DFT results

We ran r2SCAN meta-GGA on monoclinic Ba2AuSi2 in C2/m and found that its elastic modulus c46 is 4.2 GPa.
When NaPbYCl6 in P-31c is calculated with r2SCAN+rVV10, the mean atomic volume is 28.1 A^3/atom.
When Ti2MnNiIr2Ga2 in P-4m2 is calculated with r2SCAN meta-GGA, the EFG tensor eigenvalue Vzz for Ti is 0.86 ×10²¹ V/m², the titanium electric field gradient (EFG) asymmetry parameter is 0.12, the Ti quadrupolar coupling constant CQ (absolute value) is 5.13 MHz, the highest Ti NQR frequency is 1.10 MHz, the EFG tensor eigenvalue Vzz for Mn is 1.82 ×10²¹ V/m² and the manganese electric field gradient (EFG) asymmetry parameter is 0.00.
When monoclinic AgGaO(SeO4) in C2/c is calculated with r2SCAN meta-GGA, the EFG tensor eigenvalue Vzz for Se is 2.64 ×10²¹ V/m² and the selenium electric field gradient (EFG) asymmetry parameter is 0.06.
We ran r2SCAN+rVV10 on PtBi2 in Pbca and found that its shear modulus of elasticity is 37.5 GPa, its Young's modulus of elasticity is 99.5 GPa, its Poisson's ratio (μ) is 0.33, its density ρ is 13.1 g cm⁻³, its bulk modulus (K) is 95.6 GPa and its Ranganathan–Ostoja-Starzewski anisotropy index is 0.25. In the lab, PtBi2 (Pbca) shows a density of 13.34 g/cm³ (pararammelsbergite, 298 K).
We ran r2SCAN meta-GGA on tetragonal YMn2Ga5 in I4/mmm and found that its largest on-site spin moment (sphere-integrated) is 3.47 μB.
When PtIn2Bi2Se2 in C2/m is calculated with r2SCAN+rVV10, the mean imaginary part of the interband dielectric function from 800 to 2500 nm is 15.
When Sc2TaFe2 in Cmmm is calculated with r2SCAN meta-GGA, the Fe-projected spin moment magnitude from a calculation with spin-orbit coupling is 1.10 μB.
We ran r2SCAN meta-GGA on Sr2PtCu2 in Immm and found that its calculated SOC-corrected band gap is 0.00 eV.
When tetragonal CrMnPd4Ga2 in P4/mmm is calculated with r2SCAN meta-GGA, the mean atoms-in-molecules (AIM) basin volume for Cr is 11.0 Å3, the mean atoms-in-molecules (AIM) basin volume for Mn is 10.7 Å3, the mean atoms-in-molecules (AIM) basin volume for Pd is 17.2 Å3 and the mean atoms-in-molecules (AIM) basin volume for Ga is 13.0 Å3.
When DySI in Pmmn is calculated with r2SCAN+rVV10, the elastic modulus c11 is 66.3 GPa, the elastic modulus c12 is 18.7 GPa, the elastic modulus c13 is 9.0 GPa, the elastic modulus c22 is 97.5 GPa, the elastic modulus c23 is 13.7 GPa and the elastic modulus c33 is 16.0 GPa.
We ran r2SCAN+rVV10 on zero-dimensional perovskite Cs4PbBr6 in R-3c and found that its EFG tensor eigenvalue Vzz for Pb is -1.08 ×10²¹ V/m², its lead electric field gradient (EFG) asymmetry parameter is 0.00, its EFG tensor eigenvalue Vzz for Br is 10.4 ×10²¹ V/m², its bromine electric field gradient (EFG) asymmetry parameter is 0.22, its Br quadrupolar coupling constant CQ (absolute value) is 77.8 MHz and its highest Br NQR frequency is 39.2 MHz.